Computed values

baddeleyite (O2Zr), N-for-O substitution, 3-fold Zr-coordinated O site, mean distance 2.09 Å, total magnetic moment 0 μB for q = +3 and 1 μB for q = +2, metastable configuration for q = +3; HISS (remark: one charge is never the lowest (negative U); a lower electronic state was found; such values missed their lab check); relaxation energy in charge state +3, from the equilibrium geometry of charge state +2 1.44 eV; Huang-Rhys parameter for charge state +3, from the relaxed geometry of charge state +2 33; ħω_eff, charge state q = +3, along the +3/+2 configuration coordinate 39 meV; relaxation energy in charge state +2, from the equilibrium geometry of charge state +3 1.60 eV; Huang-Rhys parameter for charge state +2, from the relaxed geometry of charge state +3 33; ħω_eff, charge state q = +2, along the +3/+2 configuration coordinate 44 meV
4H-SiC (P63mc), O on C's site next to a vacancy of C, on the hexagonal site of C and the quasi-cubic site of C, net spin 1 μB at charge +3 and 0 μB at charge +2; HISS (remark: one charge is never the lowest (negative U); the pair isn't bound at some charges; such values missed their lab check); relaxation energy in charge state +3, from the equilibrium geometry of charge state +2 0.60 eV; Huang-Rhys parameter for charge state +3, from the relaxed geometry of charge state +2 12; ħω_eff, charge state q = +3, along the +3/+2 configuration coordinate 45 meV; relaxation energy in charge state +2, from the equilibrium geometry of charge state +3 0.64 eV; Huang-Rhys parameter for charge state +2, from the relaxed geometry of charge state +3 12; ħω_eff, charge state q = +2, along the +3/+2 configuration coordinate 51 meV
cubic Y2O3 (Ia-3), Zn on Y's site, on the Y site with 6 O neighbours at a mean 2.28 Å, net spin 1 μB at charge -2 and 0 μB at charge -3; r2SCAN meta-GGA (remark: it has rearranged away from the named sites; one charge is never the lowest (negative U); such values missed their lab check); relaxation energy in charge state -2, from the equilibrium geometry of charge state -3 1.42 eV; Huang-Rhys parameter for charge state -2, from the relaxed geometry of charge state -3 37; ħω_eff, charge state q = -2, along the -2/-3 configuration coordinate 34 meV; relaxation energy in charge state -3, from the equilibrium geometry of charge state -2 1.17 eV; Huang-Rhys parameter for charge state -3, from the relaxed geometry of charge state -2 37; ħω_eff, charge state q = -3, along the -2/-3 configuration coordinate 27 meV
wurtzite AlN, As-for-Al substitution, total spin moment of 1 μB in the -3 charge state and 0 μB in the -4 charge state; HISS (remark: one charge is never the lowest (negative U); an unsure charge correction; such values missed their lab check); relaxation energy in charge state -3, from the equilibrium geometry of charge state -4 0.92 eV; Huang-Rhys parameter for charge state -3, from the relaxed geometry of charge state -4 17; ħω_eff, charge state q = -3, along the -3/-4 configuration coordinate 47 meV; relaxation energy in charge state -4, from the equilibrium geometry of charge state -3 1.02 eV; Huang-Rhys parameter for charge state -4, from the relaxed geometry of charge state -3 19; ħω_eff, charge state q = -4, along the -3/-4 configuration coordinate 48 meV
alpha-Al2O3, Al self-interstitial, spin magnetic moments of 0 and 1 μB in charge states -1 and -2, respectively, metastable in charge state -1; HISS (remark: a lower electronic state was found; such values missed their lab check); relaxation energy in charge state -1, from the equilibrium geometry of charge state -2 2.13 eV; Huang-Rhys parameter for charge state -1, from the relaxed geometry of charge state -2 44; ħω_eff, charge state q = -1, along the -1/-2 configuration coordinate 43 meV; ħω_eff, charge state q = -2, along the -1/-2 configuration coordinate 52 meV; full width at half maximum of the emission band at 0 K for hole capture at charge -2 0.66 eV
zinc blende AsGa, defect pair of an As monovacancy and a S-for-As substitution, total spin moment of 1 μB in the +1 charge state and 0 μB in the 0 charge state; HSE06 hybrid DFT (remark: one charge is never the lowest (negative U); such values missed their lab check); relaxation energy in charge state 0, from the equilibrium geometry of charge state +1 0.36 eV
diamond cubic Si, Tc substitutional, total spin moment of 2 μB in the +1 charge state and 1 μB in the 0 charge state; HISS (remark: such values missed their lab check); relaxation energy in charge state +1, from the equilibrium geometry of charge state 0 0.09 eV; Huang-Rhys parameter for charge state +1, from the relaxed geometry of charge state 0 2.4; ħω_eff, charge state q = +1, along the +1/0 configuration coordinate 36 meV; relaxation energy in charge state 0, from the equilibrium geometry of charge state +1 0.09 eV; Huang-Rhys parameter for charge state 0, from the relaxed geometry of charge state +1 2.4; ħω_eff, charge state q = 0, along the +1/0 configuration coordinate 39 meV
hexagonal GaN, defect pair of the N self-interstitial and an In-for-Ga substitution, total spin moment of 1 μB in the +2 charge state and 2 μB in the +1 charge state; r2SCAN meta-GGA (remark: the pair isn't bound at some charges; one charge would lose its carrier to a band; from an extrapolated curve; such values missed their lab check); relaxation energy in charge state +2, from the equilibrium geometry of charge state +1 0.59 eV; Huang-Rhys parameter for charge state +2, from the relaxed geometry of charge state +1 16
alpha-quartz SiO2 (P3221), C on Si's site next to F on O's site, net spin 1 μB at charge 0 and 0 μB at charge -1, in a metastable form at charge -1; HISS (remark: it has rearranged away from the named sites; such values missed their lab check); relaxation energy in charge state 0, from the equilibrium geometry of charge state -1 2.05 eV; Huang-Rhys parameter for charge state 0, from the relaxed geometry of charge state -1 39; ħω_eff, charge state q = 0, along the 0/-1 configuration coordinate 47 meV; relaxation energy in charge state -1, from the equilibrium geometry of charge state 0 2.01 eV; Huang-Rhys parameter for charge state -1, from the relaxed geometry of charge state 0 34; ħω_eff, charge state q = -1, along the 0/-1 configuration coordinate 53 meV
beta-N4Si3 (#176), defect pair of the H interstitial and a N monovacancy, 3-fold Si-coordinated N site, mean distance 1.73 Å, total magnetic moment 1 μB for q = +1 and 0 μB for q = 0, metastable configuration for q = +1; HISS (remark: one charge is never the lowest (negative U); such values missed their lab check); relaxation energy in charge state +1, from the equilibrium geometry of charge state 0 1.59 eV; Huang-Rhys parameter for charge state +1, from the relaxed geometry of charge state 0 40; ħω_eff, charge state q = +1, along the +1/0 configuration coordinate 36 meV; relaxation energy in charge state 0, from the equilibrium geometry of charge state +1 1.86 eV; Huang-Rhys parameter for charge state 0, from the relaxed geometry of charge state +1 36; ħω_eff, charge state q = 0, along the +1/0 configuration coordinate 47 meV